Formula, Space group, System, Method, Remark, Result
Sc6NiTe2, P-62m, -0.8% uniaxial strain along [11-20], PET-OMat-S (machine-learned potential), -, "energy relative to the unstrained cell 0.387 meV/atom; uniaxial stress, positive in tension -0.697 GPa"
SnGe4SSe4, C2/m, +1% biaxial strain in the (001) plane, DFT-PBEsol, -, "energy relative to the unstrained cell 1.695 meV/atom; mean in-plane stress, positive in tension 1.306 GPa"
C, Fd-3m, -1% uniaxial strain along [110], SevenNet-0 (machine-learned potential), -, "energy relative to the unstrained cell 1.249 meV/atom; uniaxial stress, positive in tension -7.037 GPa"
M'-LuTaO4, P2/c, +3% biaxial strain in the (001) plane, PET-OMat-S (machine-learned potential), doubtful: this method may have relaxed the cell to another structure than the given one, "energy relative to the unstrained cell 17.67 meV/atom; mean in-plane stress, positive in tension 7.277 GPa"
BaSrTi2O6, P4/mmm, +1.5% uniaxial strain along [001], DFT-PBEsol, -, "energy relative to the unstrained cell 2.138 meV/atom; uniaxial stress, positive in tension 3.863 GPa"
K2HgO2, I4/mmm, -1% biaxial strain in the (110) plane, CHGNet 0.3.0 (machine-learned potential), -, "energy relative to the unstrained cell 1.134 meV/atom; mean in-plane stress, positive in tension -0.769 GPa"
GaAlP2, R3m, +4.5% biaxial strain in the (0001) plane, DFT-PBEsol, -, "energy relative to the unstrained cell 44.49 meV/atom; mean in-plane stress, positive in tension 7.359 GPa"
ZrTiS3Se, P3m1, +1.8% shear strain between [1-100] and [0001], vdW-DF-C09, -, energy relative to the unstrained cell 0.392 meV/atom; shear stress 0.351 GPa
1T-HfS2, -, +1% uniaxial strain along [11-20], PBE+D3(BJ), -, "energy relative to the unstrained cell 0.859 meV/atom; uniaxial stress, positive in tension 1.356 GPa"
Si4Ge3Sn, Cm, +1.6% uniaxial strain along [010], PET-MAD-S 1.6 (machine-learned potential), -, "energy relative to the unstrained cell 2.014 meV/atom; uniaxial stress, positive in tension 1.751 GPa"
HfZrO4, Pc, +2.4% uniaxial strain along [010], MACE-MPA-0 (machine-learned potential), -, "energy relative to the unstrained cell 5.379 meV/atom; uniaxial stress, positive in tension 5.886 GPa"
Cs2TiCl6, Fm-3m, +2.25% shear strain between [110] and [001], PET-OMat-S+D3(BJ) (machine-learned potential), -, energy relative to the unstrained cell 0.334 meV/atom; shear stress 0.160 GPa
rutile MgF2, -, -1.2% biaxial strain in the (001) plane, PET-OMAD-S+D3(BJ) (machine-learned potential), -, "energy relative to the unstrained cell 1.896 meV/atom; mean in-plane stress, positive in tension -2.392 GPa"
SiGe, Cm, -0.8% biaxial strain in the (001) plane, CHGNet 0.3.0 (machine-learned potential), -, "energy relative to the unstrained cell 0.612 meV/atom; mean in-plane stress, positive in tension -0.566 GPa"
CdI2-type HfSe2, -, -0.5% biaxial strain in the (0001) plane, DFT (LDA), -, "energy relative to the unstrained cell 0.809 meV/atom; mean in-plane stress, positive in tension -0.715 GPa"
PtNi7Si8, Cm, +1.5% uniaxial strain along [010], MACE-MPA-0 (machine-learned potential), -, "energy relative to the unstrained cell 0.503 meV/atom; uniaxial stress, positive in tension 0.864 GPa"